rev-vdW-DF2//r²SCAN+rVV10 run on α-cristobalite SiO2(101) with 4.9 single Si-OH groups per nm², reaction O-H* + Ni(dmap)2 → O-Ni(dmap)* + Hdmap (first ligand exchange; dmap = 1-dimethylamino-2-propoxo), lateral cell area of 1.63 nm² (remark: not checked against measurements) finished: adsorption energy before reaction (negative if bound) = -1.66 eV, energy of the separated products relative to the separated reactants = 0.36 eV, ΔE_rxn from the separated reactants to the adsorbed products, prior to desorption = -0.79 eV, energy required to desorb the gaseous product = 1.15 eV